First-principles data

formula	symmetry	system	functional	remark	result
VS2O8	R3	-	r2SCAN+D3(BJ)	-	maximum spin magnetic moment on a single atom 1.144 μB
Ta2CuAl	Pmmm	(110) surface, 4.6 Å film	DFT (PBEsol)	-	electron work function 4.78 eV
Sr2HfTiO6	I4/m	substitutional Nb impurity at the Hf site, substituted fraction x = 1/4	DFT (PBEsol)	doubtful	total magnetization of the cell 0.260 μB; maximum spin magnetic moment on a single atom 0.052 μB
AuBi2	Fm-3m	(111) surface, 12.3 Å film	DFT (PBE)	-	near-Fermi-level density of states (DOS, window half-width ≈ 0.2 eV) 0.598 states/eV per atom
InN	-	substitutional C impurity at the N site, 25% C doping	r2SCAN+D4	-	calculated HOMO-LUMO energy gap ΔE_HL 0.000 eV
Ti2SiGe	Pmmm	neutral Ge vacancy, 32-atom host supercell, chemical potentials taken from the elemental phases	DFT (PBEsol)	doubtful: it includes the strain energy of another functional's geometry	E_form 2.34 eV
HfZrTi2VN5	Imm2	-	DFT (PBEsol)	-	net spin moment 0.05 μB per atom
In2Sb2TeSe5	-	2D form	hybrid DFT (HSE06)	doubtful	electron affinity 4.90 eV